Al2O3 on Ga-terminated GaAs(001), Ga dangling bond (backed by two As and one O) with Mg in place of the Ga (charge +2; 0.2 Å into the amorphous Al2O3 from the interface; nearest its centre are Mg at 0.0 Å, O at 1.9 Å and O at 2.0 Å) in a stack by PBEsol on HSE06 geometries (remark: atoms' shifts narrowly missed their lab check; one small model of the interface; includes a wider rearrangement of the stack; atoms move off their sites; the defect has rebonded away from its first site) => defect-induced Ga 2p core-level binding-energy shift without final-state effects, for an individual atom 3.6 Å from the defect centre 0.34 eV, defect-induced O 1s core-level binding-energy shift without final-state effects, for an individual atom 3.8 Å from the defect centre 1.06 eV, defect-induced As 3d core-level binding-energy shift without final-state effects, for an individual atom 4.0 Å from the defect centre 0.93 eV, defect-induced Ga 2p core-level binding-energy shift without final-state effects, for an individual atom 4.1 Å from the defect centre 0.43 eV